Crystal	System	Theory	Remark	Projectile kinetic energy at 0.8 fs [eV]	Projectile kinetic energy at 5 fs [eV]	Projectile kinetic energy at 9.2 fs [eV]	Projectile kinetic energy at 13.4 fs [eV]	Projectile kinetic energy at 17.6 fs [eV]	Projectile kinetic energy at 21.7 fs [eV]
clean (-111) surface of monoclinic HfO2	one impact of a neutral 50 eV Ar atom, incident 55° off normal, on a line 1.49 Å from O 0.6 Å below the top and 0.70 Å from Hf 0.9 Å below the top, slab at 0 K, depth measured down from the highest host atom, negative above it	r2SCAN molecular dynamics	one trajectory, not a mean	50.02	50.03	50.03	50.01	49.99	49.97